Computed values

Within vdW-DF-cx, Mg3OSn2Sr3 [P1, #1] is found to have a density of states within about 0.4 eV of the Fermi level of 0.286 states/eV per atom.
A (100) film of Cs2MoOF5 (about 10 Å thick ({110} on the underlying cubic axes)) was studied in HSE12, where its magnetic moment equals 0.11 μB per atom.
HgSSeZn [Pm, #6] was studied in Stillinger-Weber (force field) (remark: without LO-TO splitting), where its highest zone-center phonon equals 421 cm⁻¹.
Within SevenNet-l3i5 (machine-learned potential), Au substituting for Ag in AgCu2 [Fd-3m] (1 in 8) is found to have a substitution energy of -0.16 eV.